## Ba3LaZn4 [P4/mmm]
DFT-r2SCAN results
density of states within about 0.2 eV of the Fermi energy: 0.793 states/eV per atom

## TiMo2Si2C5 [P3m1]
DFT-HSE06 results
density of states within about 0.2 eV of the Fermi energy: 0.265 states/eV per atom

## Mg2CoZn3 [R-3m]
r2SCAN+rVV10 results
density of states within about 0.2 eV of the Fermi energy: 0.475 states/eV per atom

## MgInSnPb [P4mm]
DFT-PBEsol results
density of states within about 0.2 eV of the Fermi energy: 0.420 states/eV per atom
Hill shear modulus: 11.46 GPa
aggregate Young's modulus Y (VRH): 31.72 GPa
C11: 67.88 GPa
C12: 35.17 GPa
C13: 37.52 GPa

## Mn2FeRh2CoAl2 [P-4m2]
DFT-PBEsol results
density of states within about 0.2 eV of the Fermi energy: 0.734 states/eV per atom
spin polarization around the Fermi energy: 94.50 %
Hill shear modulus: 97.28 GPa
aggregate Young's modulus Y (VRH): 252.2 GPa
C11: 368.3 GPa
C12: 82.00 GPa

## NbW2CN2 [Amm2], -3% uniaxial strain along [100]
DFT-PBEsol results
density of states within about 0.2 eV of the Fermi energy: 0.302 states/eV per atom
strain energy: 24.12 meV atom⁻¹
axial stress under uniaxial loading (tensile positive): -24.72 GPa

## FePd4Ni4 [I4/mmm], +1.5% (110) biaxial strain
BEEF-vdW results
density of states within about 0.2 eV of the Fermi energy: 1.037 states/eV per atom
spin polarization around the Fermi energy: -72.06 %
largest single-site spin moment (m_max): 3.154 μB

## TiW4 [I4/m]
MS-B86bl results
density of states within about 0.2 eV of the Fermi energy: 0.561 states/eV per atom